DFT results

[RPBE on r2SCAN geometries] V2AlC (P6_3/mmc), diffusion of interstitial Os (remark: not checked against measurements): migration energy in the (001) plane = 0.57 eV, upper limit on the migration energy for diffusion in all three dimensions = 5.73 eV, solution energy at the highest saddle point, relative to bulk Os = 3.78 eV
[RPBE] Σ3 (112)[1-10] symmetric tilt grain-boundary diffusion of the substitutional Ta–vacancy pair, vacancy on Ni sites, in CsCl-type NiAl (remark: not checked against measurements; a path might leave an antisite behind; a lower path may exist): migration energy along [1-10] = 2.51 eV, migration energy along [11-1] = 2.65 eV, excess migration barrier over bulk for the easiest direction = 0.14 eV, migration barrier in the easiest direction minus the bulk's, plus the segregation energy = -0.69 eV
[RPBE] Σ3 (111)[1-10] symmetric tilt grain-boundary diffusion of the substitutional Cl–vacancy pair, vacancy on Rh sites, in CsCl-type RhAl (remark: not checked against measurements; a path might leave an antisite behind): migration energy along [1-10] = 1.65 eV, migration energy along [11-2] = 1.65 eV, excess migration barrier over bulk for the easiest direction = -1.74 eV, migration barrier in the easiest direction minus the bulk's, plus the segregation energy = -3.05 eV
[PBEsol on r2SCAN geometries] VN (P-6m2), Rh diffusion by exchange with a vacancy, substituting for V, as a complex with a vacant V site (remark: not checked against measurements; activation energies built on it missed their lab check): migration energy in the (001) plane = 3.11 eV, upper limit on the migration energy for diffusion in all three dimensions = 3.11 eV, E_saddle,max (solute hops) − E_min (solute–vacancy pair) = 3.08 eV
[optB86b-vdW on r2SCAN geometries] NiSi2 (Fm-3m), Cd migration by the interstitial mechanism (remark: not checked against measurements): Em (3D) = 1.69 eV, solution energy at the highest saddle point, relative to bulk Cd = 6.10 eV
[r2SCAN meta-GGA] Ni2Al3 (P-3m1), V_Ni migration, self-diffusion (remark: not checked against measurements; the whole cell distorts, so it may depend on the cell's size; activation energies built on it missed their lab check): migration energy in the (001) plane = 2.61 eV, upper limit on the migration energy for diffusion in all three dimensions = 2.76 eV
[RPBE] diffusion of the interstitial O along the coincidence interface of C54 TiSi2(001) with Ru(0001), matched at 1:3 surface cells, rotated by 29.9°, Ru strained by 2% and 1.4%, with a the shortest axis and c the longest (remark: the same calculation in r2SCAN missed its lab check; an idealized interface): migration energy along [110] = 0.53 eV, migration energy barrier for the in-plane direction perpendicular to [110] = 0.53 eV, excess migration barrier over bulk for the easiest direction = 0.18 eV, migration barrier in the easiest direction minus the bulk's, plus the segregation energy = -0.38 eV
[RPBE on r2SCAN geometries] TaN (P-6m2), diffusion of interstitial Cr (remark: not checked against measurements): migration energy in the (001) plane = 3.15 eV, upper limit on the migration energy for diffusion in all three dimensions = 3.64 eV, solution energy at the highest saddle point, relative to bulk Cr = 11.51 eV
[PBEsol on r2SCAN geometries] Ta5N6 (P6_3/mcm), diffusion of interstitial Au (remark: not checked against measurements; may be a little too low, as the path may rely on the cell's periodic images): migration energy in the (001) plane = 3.77 eV, upper limit on the migration energy for diffusion in all three dimensions = 6.42 eV, solution energy at the highest saddle point, relative to bulk Au = 9.82 eV
[optB86b-vdW on r2SCAN geometries] WSi2 (I4/mmm), Y diffusion by exchange with a vacancy, on the W sublattice, in a pair with one W vacancy (remark: not checked against measurements; an upper bound; activation energies built on it missed their lab check): migration energy in the (001) plane = 5.77 eV, upper limit on the migration energy for diffusion in all three dimensions = 9.06 eV, E_saddle,max (solute hops) − E_min (solute–vacancy pair) = 5.52 eV
[optB86b-vdW on r2SCAN geometries] RuAl (Pm-3m), Cr diffusion by exchange with a vacancy, on the Ru sublattice, in a pair with one Ru vacancy (remark: not checked against measurements; an upper bound; activation energies built on it missed their lab check): Em (3D) = 2.14 eV, E_saddle,max (solute hops) − E_min (solute–vacancy pair) = 1.99 eV
[optB86b-vdW on r2SCAN geometries] MoSi2 (I4/mmm), diffusion of interstitial Ir (remark: not checked against measurements): migration energy in the (001) plane = 3.13 eV, upper limit on the migration energy for diffusion in all three dimensions = 3.59 eV
[RPBE] diffusion of the pair of substitutional Zn and a vacancy on Si sites along the (110) twin boundary in MnP-type NiSi (remark: not checked against measurements): migration energy along [001] = 1.58 eV, migration energy along [1-10] = 1.58 eV, excess migration barrier over bulk for the easiest direction = 0.32 eV, migration barrier in the easiest direction minus the bulk's, plus the segregation energy = -0.55 eV
[optB86b-vdW on r2SCAN geometries] W (Im-3m), Rh migration by the vacancy mechanism, on W's site, paired with a vacancy of W (remark: not checked against measurements): Em (3D) = 1.67 eV, E_saddle,max (solute hops) − E_min (solute–vacancy pair) = 0.96 eV, Eb(solute–vacancy), with Eb > 0 for attraction = 0.58 eV
[PBEsol on r2SCAN geometries] WC (P-6m2), diffusion of interstitial Rh (remark: not checked against measurements): migration energy in the (001) plane = 0.92 eV, upper limit on the migration energy for diffusion in all three dimensions = 3.77 eV, solution energy at the highest saddle point, relative to bulk Rh = 11.59 eV
[RPBE] diffusion of the Si self-interstitial along the (113) twin boundary in C54 TiSi2, with a the shortest axis and c the longest (remark: not checked against measurements): migration energy along [1-10] = 0.69 eV, migration energy barrier for the in-plane direction perpendicular to [1-10] = 0.86 eV, excess migration barrier over bulk for the easiest direction = 0.60 eV, migration barrier in the easiest direction minus the bulk's, plus the segregation energy = -1.20 eV
[optB86b-vdW on r2SCAN geometries] Ru2Al3 (I4/mmm), Y migration by the vacancy mechanism, on Ru's site, paired with a vacancy of Ru (remark: not checked against measurements; an upper bound; activation energies built on it missed their lab check): migration energy in the (001) plane = 3.32 eV, upper limit on the migration energy for diffusion in all three dimensions = 6.79 eV, E_saddle,max (solute hops) − E_min (solute–vacancy pair) = 3.32 eV
[optB86b-vdW on r2SCAN geometries] Pd2Si (P-62m), Mo diffusion by exchange with a vacancy, on the Pd sublattice, in a pair with one Pd vacancy (remark: not checked against measurements; activation energies built on it missed their lab check): migration energy along [001] = 1.50 eV, upper limit on the migration energy for diffusion in all three dimensions = 1.73 eV, E_saddle,max (solute hops) − E_min (solute–vacancy pair) = 1.50 eV